Computed values

When trigonal Fe₂Co₇Ni [P3m1] is calculated with SevenNet-l3i5 (machine-learned potential), the bulk elastic modulus is 353 GPa.
When Y2SbBi [R-3m] is calculated with PET-OMat-S (machine-learned potential), the bulk elastic modulus is 53 GPa.